Sn4Ge2Se3Te3 (space group #156), +2.25% shear, axes [0001] and [11-20] by HSEsol (remark: doubtful: the gap is so narrow that the bands may be crossed or inverted) -> calculated band gap E_g 0.1 eV
bismuth indium gallium oxide Bi2InGaO6 (space group #187) by PBEsol -> V/N 14 Å³/atom
strontium titanium manganese oxide Sr2TiMnO6 (space group #123) by SCAN (remark: not the ground state) -> calculated band gap E_g 0.2 eV
tantalum niobium chromium carbide Ta4NbCr3C4 (space group #6), +1.8% shear, axes [001] and [010] by r2SCAN -> average nearest-neighbor distance 2.059 angstrom, minimum distance from Cr to its nearest neighbors 1.998 angstrom, maximum distance from Cr to its first-shell neighbors 2.043 angstrom
CoNi3Si2 (space group P21/m) by PBEsol -> minimum distance from Si to its nearest neighbors 2.275 angstrom, maximum distance from Si to its first-shell neighbors 2.725 angstrom
SiC (space group #194), under uniaxial strain of +2% in the [11-20] direction by PBE -> cell parameter along the c axis 4.753 angstrom, theoretical density 3.862 g/cm^3, average nearest-neighbor distance 2.032 angstrom, minimum distance from C to its nearest neighbors 2.032 angstrom, maximum distance from C to its first-shell neighbors 2.060 angstrom, average Poisson strain -0.228 %; vs experiment: unstrained SiC (phase not stated): density = 3.21 g/cm³ (platelets)
Ge3Si (space group #186) by HSE06 -> calculated direct gap E_g,dir 0.659 eV
molybdenum nitride MoN (space group #194), -1.5% biaxial strain parallel to (0001) by PBE -> DOS within ~0.2 eV of E_F 0.393 states/eV per atom, energy difference ΔE with respect to the unstrained lattice 10.38 meV per atom, direction-averaged in-plane stress σ_ip (positive for tension) -11.03 GPa